formula & space group & case & functional & remark & result \\
\hline
TiAl7 & P2/m & neutral Al-on-Ti antisite, 32-atom cell & DFT (PBEsol) & - & near-Fermi-level density of states (DOS, window half-width ≈ 0.4 eV) 0.457 states/eV per atom \\
Ru$_{2}$CoAl$_{3}$ intermetallic & I4/mmm & Fe-for-Co substitution, 25% Fe doping & WC & doubtful & near-Fermi-level density of states (DOS, window half-width ≈ 0.4 eV) 0.637 states/eV per atom \\
Pt & I4/mmm & Be substituting for Pt, 1 in 36 & MS-PBEl & - & near-Fermi-level density of states (DOS, window half-width ≈ 0.4 eV) 1.357 states/eV per atom \\
titanium palladium telluride TiPdTe$_{4}$ & P$\bar{3}$m1 & - & vdW-DF2 & - & near-Fermi-level density of states (DOS, window half-width ≈ 0.4 eV) 0.681 states/eV per atom \\
iron cobalt nickel boride Fe$_{4}$Co$_{3}$NiB$_{4}$ & Amm2 & neutral missing Co atom (next to 4 B, 4 Co, 4 Fe and 3 Ni), supercell size: 36 atoms & r2SCAN+rVV10 & - & near-Fermi-level density of states (DOS, window half-width ≈ 0.4 eV) 0.545 states/eV per atom; electron spin polarization in an energy window around E$_{F}$ -52.47 %; net spin magnetisation per cell 39.97 μ_B; largest single-site spin moment (m$_{max}$) 2.596 μ_B \\
Ca$_{6}$Au$_{5}$Cu intermetallic & C2/m & neutral Cu on the Au site (site 3 of 3), supercell size: 36 atoms & hybrid DFT (HSE06) & - & near-Fermi-level density of states (DOS, window half-width ≈ 0.4 eV) 0.579 states/eV per atom \\
WAl5 & P6322 & La substituting for W, 1 in 8 & HISS & - & near-Fermi-level density of states (DOS, window half-width ≈ 0.4 eV) 0.203 states/eV per atom \\
La$_{2}$AuGa$_{7}$ intermetallic & P$\bar{4}$m2 & neutral C interstitial defect, supercell size: 30 atoms & r2SCAN+D4 & - & near-Fermi-level density of states (DOS, window half-width ≈ 0.4 eV) 0.281 states/eV per atom \\
vanadium germanide V$_{10}$Ge$_{7}$ & P$\bar{3}$1m & neutral native Ge interstitial, supercell size: 34 atoms & HISS & - & near-Fermi-level density of states (DOS, window half-width ≈ 0.4 eV) 0.393 states/eV per atom \\
Sc8PdCu2 & C2/m & Ag substituting for Cu, 25% Ag & DFT (LDA) & - & near-Fermi-level density of states (DOS, window half-width ≈ 0.4 eV) 1.091 states/eV per atom \\
ZrMn6AlSn5 & P-6m2 & - & DFT (PBEsol) & doubtful: the average over energy may be far from the value at the Fermi level itself, and can even change the other way & near-Fermi-level density of states (DOS, window half-width ≈ 0.4 eV) 0.625 states/eV per atom; electron spin polarization in an energy window around E$_{F}$ 8.85 % \\
La5Ti2O12 & C2/m & neutral Ti vacancy, 38-atom cell & r2SCAN+SOC & - & near-Fermi-level density of states (DOS, window half-width ≈ 0.4 eV) 1.012 states/eV per atom \\
orthorhombic PtSi & Pnma & Mo-for-Pt substitution, site fraction 1/16 & hybrid DFT (HSE06) & - & near-Fermi-level density of states (DOS, window half-width ≈ 0.4 eV) 0.196 states/eV per atom \\
calcium iridium copper nitride Ca$_{2}$IrCuN & P4/mmm & - & r2SCAN-L & - & near-Fermi-level density of states (DOS, window half-width ≈ 0.4 eV) 0.364 states/eV per atom \\
niobium chromium boride NbCrB$_{2}$ & Pm & - & DFT (r2SCAN) & - & near-Fermi-level density of states (DOS, window half-width ≈ 0.4 eV) 0.481 states/eV per atom \\
CaMg$_{2}$Co$_{9}$ intermetallic & R$\bar{3}$m & neutral Mg on the Co site (site 2 of 3), supercell size: 36 atoms & optPBE-vdW & - & near-Fermi-level density of states (DOS, window half-width ≈ 0.4 eV) 1.186 states/eV per atom; electron spin polarization in an energy window around E$_{F}$ -60.67 %; net spin magnetisation per cell 35.71 μ_B; largest single-site spin moment (m$_{max}$) 1.559 μ_B \\
Nb2WSiGe & Pmc21 & - & DFT (r2SCAN) & - & near-Fermi-level density of states (DOS, window half-width ≈ 0.4 eV) 0.553 states/eV per atom; shear modulus (VRH average) 119.1 GPa; modulus of elasticity (Hill average) 301.4 GPa; mixing enthalpy with respect to P4/mbm Nb$_{2}$WSi$_{2}$ and P4/mbm Nb$_{2}$WGe$_{2}$ 0.331 meV atom⁻¹; Voigt-Reuss-Hill Poisson ratio ν$_{VRH}$ 0.266; polycrystalline longitudinal sound velocity 6.128 km/s \\
Ba2RhIr3Sn4 & P-4m2 & neutral Ba vacancy, 30-atom cell & DFT (PBEsol) & - & near-Fermi-level density of states (DOS, window half-width ≈ 0.4 eV) 0.595 states/eV per atom \\
SrCuAlN & P4/nmm & - & SOGGA11 & - & near-Fermi-level density of states (DOS, window half-width ≈ 0.4 eV) 0.269 states/eV per atom \\
ordered SnS$_{1.25}$Te$_{0.75}$ & Pm & neutral missing Sn atom (site 2 of 4), supercell size: 24 atoms & r2SCAN+D3(BJ) & - & near-Fermi-level density of states (DOS, window half-width ≈ 0.4 eV) 0.159 states/eV per atom \\
platinum boride Pt$_{2}$B & Fddd & neutral missing Pt atom, supercell size: 24 atoms & DFT (r2SCAN) & - & near-Fermi-level density of states (DOS, window half-width ≈ 0.4 eV) 0.268 states/eV per atom \\
zirconium boride Zr$_{3}$B$_{4}$ & Immm & - & DFT (r2SCAN) & - & near-Fermi-level density of states (DOS, window half-width ≈ 0.4 eV) 0.420 states/eV per atom \\
C15 LaRh$_{2}$ & Fd$\bar{3}$m & Co-for-Rh substitution, site fraction 1/16 & r2SCAN+rVV10 & - & near-Fermi-level density of states (DOS, window half-width ≈ 0.4 eV) 0.710 states/eV per atom \\
Pd8Bi3P & Cm & - & hybrid DFT (HSE06) & - & near-Fermi-level density of states (DOS, window half-width ≈ 0.4 eV) 0.276 states/eV per atom \\
Ni31Si12 & P321 & neutral Ni vacancy (site 2 of 8), 43-atom cell & DFT (r2SCAN) & - & near-Fermi-level density of states (DOS, window half-width ≈ 0.4 eV) 0.647 states/eV per atom \\
LaHf$_{2}$Pd$_{9}$ intermetallic & P4/mmm & vanadium-for-Hf substitution, site fraction 1/4 & HSEsol & - & near-Fermi-level density of states (DOS, window half-width ≈ 0.4 eV) 0.145 states/eV per atom; electron spin polarization in an energy window around E$_{F}$ 6.67 %; net spin magnetisation per cell 2.195 μ_B; largest single-site spin moment (m$_{max}$) 2.062 μ_B \\
bismuth selenide Bi$_{3}$Se$_{4}$ & R$\bar{3}$m & P-for-Se substitution (6-fold site), site fraction 1/16 & GAM & - & near-Fermi-level density of states (DOS, window half-width ≈ 0.4 eV) 0.338 states/eV per atom \\
Mg$_{7}$Sc intermetallic & Fm$\bar{3}$m & neutral native Mg interstitial, supercell size: 64 atoms & DFT (r2SCAN) & - & near-Fermi-level density of states (DOS, window half-width ≈ 0.4 eV) 0.650 states/eV per atom \\
AgGa$_{6}$Sn intermetallic & P4/mmm & Au-for-Ag substitution, site fraction 1/4 & vdW-DF-cx & - & near-Fermi-level density of states (DOS, window half-width ≈ 0.4 eV) 0.366 states/eV per atom \\
niobium tungsten sulfide Nb$_{3}$WS$_{8}$ & Cm & Sc-for-Nb substitution (site 2 of 3), site fraction 1/9 & DFT (LDA) & - & near-Fermi-level density of states (DOS, window half-width ≈ 0.4 eV) 0.518 states/eV per atom \\
TiTaMoRu intermetallic & F$\bar{4}$3m & Hf-for-Ta substitution, site fraction 1/8 & DFT (r2SCAN) & - & near-Fermi-level density of states (DOS, window half-width ≈ 0.4 eV) 0.693 states/eV per atom \\
hexagonal Ti$_{5}$Si$_{3}$ & - & - & v2-sregTM & - & near-Fermi-level density of states (DOS, window half-width ≈ 0.4 eV) 0.692 states/eV per atom \\